Calculated properties

Crystal	System	Theory	Remark	Ea(from adsorbed state, 250 °C) in the Arrhenius rate law [eV]	log10 of the frequency factor for reaction of the adsorbed molecule in s⁻¹ at 250 °C	log10 of the rate constant from the adsorbed state in s⁻¹ at 250 °C	Decadic logarithm of the reverse reaction rate constant, k in s⁻¹, at 250 °C	log10 of the forward turnover frequency in s⁻¹ at 250 °C, neglecting the reverse reaction
clean W(110)	reaction HfCl4 → HfCl3* + Cl* at a full inhibitor layer of 1-octanethiol (bound by OctSH → C8H17S* + ½ H2; 6.1 per nm²), less one molecule per cell,, at a gas pressure of 10 Pa, in a 1.48 nm² simulation cell	transition-state theory on r2SCAN+rVV10	not checked against measurements; from a constrained structure, not a true saddle; the inhibitors move aside, over an unknown barrier; the top may be a constrained point on the way into the layer; with estimated vibrations	1.18	12.1	0.7	0.5	-9.5